First-principles data

At the B3LYP-D4/C-PCM with 12 explicit outer waters level, aqueous-phase [Hf(C6H5O)(OH)3(H2O)2] (octahedral, singlet, ligand bound by 1 phenolic O; ligand, in any protonation state: phenolate) shows a mean bond length from Hf to the ligand's phenolic O of 2.040 Å, a mean Hf–OH bond distance of 2.046 Å, an average Hf–O distance to the coordinated water molecules of 2.303 Å, a number of H-bonds donated by the solute to the outer waters of 4 and a nHB accepted from outer-shell waters of 5.